Simulation summary

Na4OBrI (I4mm) / MACE-MPA-0 (machine-learned potential) / single-crystal elastic constant C44 6.66 GPa / VRH Poisson's ratio 0.249 / longitudinal acoustic velocity (polycrystalline average) 3.209 km/s / transverse wave speed c_T in a polycrystalline solid 1.856 km/s / elastic Debye temperature θ_D 211.9 K